First-principles data

Crystal  Space group  System  Method  Electron affinity (EA) [eV]
zinc-blende AlP  F-43m  (110) surface, 9.7 Å film  PBE0@PBE  4.19
bismuth(III) selenide  Pnma, #62  (001)-oriented surface, 11.4 Å slab  HSE06@PBE  4.10